Compound  Space group  Case  Method  Remark  Result
wurtzite AlN  P63mc  Zn on Al's site next to a vacancy of N, in its lowest form at each charge  HSE06  not checked against measurements  ΔE_f (q = +2, E_F = E_VBM) at a hydrostatic volume change ΔV/V_0 = -1.5% 204 meV; ΔE_f (q = +2, E_F = E_VBM) at a hydrostatic volume change ΔV/V_0 = +1.5% -207 meV; strain-induced shift in formation energy under -2% in-plane biaxial strain on (001), q = +2, E_F = E_VBM 64 meV; strain-induced shift in formation energy under +2% in-plane biaxial strain on (001), q = +2, E_F = E_VBM -147 meV; formation energy at -1% strain under [100] uniaxial stress relative to the unstrained crystal, charge state +2, energetically most favourable orientation, Fermi level at the valence band maximum -2 meV; formation energy at +1% strain under [100] uniaxial stress relative to the unstrained crystal, charge state +2, energetically most favourable orientation, Fermi level at the valence band maximum -34 meV
monoclinic ZrO2  P21/c  Li on Zr's site, in its lowest form at each charge  HSE06  a doubtful state; the supercell may bias an open shell's anisotropy; not checked against measurements  formation energy change ΔE_form of the defect in charge state 0 for a -1.5% hydrostatic change in cell volume 55 meV; formation energy change ΔE_form of the defect in charge state 0 for a +1.5% hydrostatic change in cell volume -42 meV; ΔE_form (-2% biaxial strain, (001) plane, q = 0) 24 meV; ΔE_form (+2% biaxial strain, (001) plane, q = 0) -135 meV; ΔE_f (q = 0) at -1% strain under uniaxial stress along [100] 67 meV; ΔE_f (q = 0) at +1% strain under uniaxial stress along [100] -65 meV
monoclinic hafnium dioxide  No. 14  Mo_i defect, minimum-energy configuration at every charge state  HSE06  the supercell may bias an open shell's anisotropy; not checked against measurements  ΔE_f (q = +2, E_F = E_VBM) at a hydrostatic volume change ΔV/V_0 = -1.5% 149 meV; ΔE_f (q = +2, E_F = E_VBM) at a hydrostatic volume change ΔV/V_0 = +1.5% -179 meV; strain-induced shift in formation energy under -2% in-plane biaxial strain on (001), q = +2, E_F = E_VBM 122 meV; strain-induced shift in formation energy under +2% in-plane biaxial strain on (001), q = +2, E_F = E_VBM -181 meV; change in defect formation energy at -1% strain under uniaxial stress along [100], charge state +2, Fermi level at the VBM -56 meV; change in defect formation energy at +1% strain under uniaxial stress along [100], charge state +2, Fermi level at the VBM 45 meV
3C-carborundum  -  F_C defect, minimum-energy configuration at every charge state  HSE06  not checked against measurements  ΔE_f (q = +3, E_F = E_VBM) at a hydrostatic volume change ΔV/V_0 = -1.5% 100 meV; ΔE_f (q = +3, E_F = E_VBM) at a hydrostatic volume change ΔV/V_0 = +1.5% -105 meV; formation energy relative to the unstrained crystal at -2% biaxial strain in the (001) plane, most stable orientation, defect charge +3, Fermi energy at the valence band edge 390 meV; formation energy relative to the unstrained crystal at +2% biaxial strain in the (001) plane, most stable orientation, defect charge +3, Fermi energy at the valence band edge 225 meV; formation energy at -1% strain under [110] uniaxial stress relative to the unstrained crystal, charge state +3, energetically most favourable orientation, Fermi level at the valence band maximum 238 meV; formation energy at +1% strain under [110] uniaxial stress relative to the unstrained crystal, charge state +3, energetically most favourable orientation, Fermi level at the valence band maximum 57 meV
InGaZnO4  P2/m  Sc on Ga's site, with its cations ordered, in its lowest form at each charge  HSE06  not checked against measurements  formation energy change ΔE_form of the defect in charge state 0 for a -1.5% hydrostatic change in cell volume 100 meV; formation energy change ΔE_form of the defect in charge state 0 for a +1.5% hydrostatic change in cell volume -97 meV; ΔE_form (-2% biaxial strain, (001) plane, q = 0) 94 meV; ΔE_form (+2% biaxial strain, (001) plane, q = 0) -51 meV; ΔE_f (q = 0) at -1% strain under uniaxial stress along [100] 0 meV; ΔE_f (q = 0) at +1% strain under uniaxial stress along [100] 0 meV
elemental silicon-I  -  Si_i–In_Si complex, minimum-energy configuration at every charge state  HSE06  -  ΔE_f (q = +1, E_F = E_VBM) at a hydrostatic volume change ΔV/V_0 = -1.5% 195 meV; ΔE_f (q = +1, E_F = E_VBM) at a hydrostatic volume change ΔV/V_0 = +1.5% -190 meV; formation energy relative to the unstrained crystal at -2% biaxial strain in the (001) plane, most stable orientation, defect charge +1, Fermi energy at the valence band edge 407 meV; formation energy relative to the unstrained crystal at +2% biaxial strain in the (001) plane, most stable orientation, defect charge +1, Fermi energy at the valence band edge -165 meV; formation energy at -1% strain under [110] uniaxial stress relative to the unstrained crystal, charge state +1, energetically most favourable orientation, Fermi level at the valence band maximum 110 meV; formation energy at +1% strain under [110] uniaxial stress relative to the unstrained crystal, charge state +1, energetically most favourable orientation, Fermi level at the valence band maximum -74 meV
HfZrO4  Pc  Mg on Hf's site, an ordered alloy, in its lowest form at each charge  HSE06  the supercell may bias an open shell's anisotropy; not checked against measurements  ΔE_f (q = -1, E_F = E_VBM) at a hydrostatic volume change ΔV/V_0 = -1.5% 23 meV; ΔE_f (q = -1, E_F = E_VBM) at a hydrostatic volume change ΔV/V_0 = +1.5% -29 meV; strain-induced shift in formation energy under -2% in-plane biaxial strain on (001), q = -1, E_F = E_VBM -91 meV; strain-induced shift in formation energy under +2% in-plane biaxial strain on (001), q = -1, E_F = E_VBM 8 meV; change in defect formation energy at -1% strain under uniaxial stress along [100], charge state -1, Fermi level at the VBM -38 meV; change in defect formation energy at +1% strain under uniaxial stress along [100], charge state -1, Fermi level at the VBM 26 meV
monoclinic gallia  -  Hg_Ga defect, minimum-energy configuration at every charge state  HSE06  the supercell may bias an open shell's anisotropy; not checked against measurements  ΔE_f (q = +1, E_F = E_VBM) at a hydrostatic volume change ΔV/V_0 = -1.5% 162 meV; ΔE_f (q = +1, E_F = E_VBM) at a hydrostatic volume change ΔV/V_0 = +1.5% -160 meV; strain-induced shift in formation energy under -2% in-plane biaxial strain on (001), q = +1, E_F = E_VBM 290 meV; strain-induced shift in formation energy under +2% in-plane biaxial strain on (001), q = +1, E_F = E_VBM -217 meV; change in defect formation energy at -1% strain under uniaxial stress along [100], charge state +1, Fermi level at the VBM 18 meV; change in defect formation energy at +1% strain under uniaxial stress along [100], charge state +1, Fermi level at the VBM -17 meV
α-aluminium oxide  -  As_Al defect, minimum-energy configuration at every charge state  HSE06  the supercell may bias an open shell's anisotropy; not checked against measurements  ΔE_f (q = -1, E_F = E_VBM) at a hydrostatic volume change ΔV/V_0 = -1.5% 309 meV; ΔE_f (q = -1, E_F = E_VBM) at a hydrostatic volume change ΔV/V_0 = +1.5% -305 meV; strain-induced shift in formation energy under -2% in-plane biaxial strain on (001), q = -1, E_F = E_VBM 757 meV; strain-induced shift in formation energy under +2% in-plane biaxial strain on (001), q = -1, E_F = E_VBM -950 meV; change in defect formation energy at -1% strain under uniaxial stress along [100], charge state -1, Fermi level at the VBM 125 meV; change in defect formation energy at +1% strain under uniaxial stress along [100], charge state -1, Fermi level at the VBM -174 meV
zincblende Si0.5Ge0.5  No. 216  Mn_Si defect, alloy with ordered site occupancies, energetically preferred defect structure taken separately for each charge  HSE06  not checked against measurements  ΔE_f (q = -1, E_F = E_VBM) at a hydrostatic volume change ΔV/V_0 = -1.5% 59 meV; ΔE_f (q = -1, E_F = E_VBM) at a hydrostatic volume change ΔV/V_0 = +1.5% -61 meV; formation energy relative to the unstrained crystal at -2% biaxial strain in the (001) plane, most stable orientation, defect charge -1, Fermi energy at the valence band edge -113 meV; formation energy relative to the unstrained crystal at +2% biaxial strain in the (001) plane, most stable orientation, defect charge -1, Fermi energy at the valence band edge -428 meV; formation energy at +1% strain under [110] uniaxial stress relative to the unstrained crystal, charge state -1, energetically most favourable orientation, Fermi level at the valence band maximum -101 meV
hexagonal lanthanum(III) oxide  -  Cr_La defect, minimum-energy configuration at every charge state  HSE06  the supercell may bias an open shell's anisotropy; not checked against measurements  formation energy change ΔE_form of the defect in charge state 0 for a -1.5% hydrostatic change in cell volume -44 meV; formation energy change ΔE_form of the defect in charge state 0 for a +1.5% hydrostatic change in cell volume 24 meV; ΔE_form (-2% biaxial strain, (001) plane, q = 0) -362 meV; formation energy at -1% strain under [100] uniaxial stress relative to the unstrained crystal, charge state 0, energetically most favourable orientation -62 meV; formation energy at +1% strain under [100] uniaxial stress relative to the unstrained crystal, charge state 0, energetically most favourable orientation -7 meV